Simulation summary

crystal  symmetry  functional  bulk modulus K [GPa]  expt.
orthorhombic HfZrTiN$_{3}$  Imm2, #44  MACE-MPA-0 (machine-learned potential)  258  -
monoclinic Mg$_{2}$CdZn$_{3}$O$_{6}$  Cm, #8  SevenNet-l3i5 (machine-learned potential)  117  -
orthorhombic Hf$_{2}$SiGeO$_{8}$  Cmmm, #65  MACE-MPA-0 (machine-learned potential)  212  -
trigonal InAl$_{2}$As$_{2}$Sb  P3m1, #156  PET-OMat-S (machine-learned potential)  52  -
orthorhombic HfTiN  Cmmm, #65  PBEsol  213  -
orthorhombic Mo$_{3}$Fe$_{2}$CoB$_{3}$  Amm2, #38  MACE-MPA-0 (machine-learned potential)  289  -
CoAu  P4/mmm  RPBE  147  -
monoclinic Cu$_{4}$BiP$_{3}$S$_{4}$  Pm, #6  PET-MAD-S 1.6 (machine-learned potential)  72  -
Mg3ZnI8  P-3m1  rev-vdW-DF2  18  -
In2Al4Ga2As5N3  Pm  PET-MAD-S 1.6 (machine-learned potential)  90  -
rhombohedral MgSnAs$_{2}$  R3m, #160  PET-OMat-S (machine-learned potential)  42  -
monoclinic In$_{3}$GaS$_{4}$  Pm, #6  PET-OMat-S+D3(BJ) (machine-learned potential)  32  -
monoclinic SrCaPd$_{2}$In  Cc, #9  SevenNet-0 (machine-learned potential)  51  -
Au  -  PET-MAD-S 1.6 (machine-learned potential)  118  bulk modulus = 167 GPa (fcc, 298 K)
hexagonal MgLu  P$\bar{6}$m2, #187  PET-MAD-S 1.6 (machine-learned potential)  41  -
tetragonal VTaC$_{2}$  P4/mmm, #123  PET-OMat-S (machine-learned potential)  299  -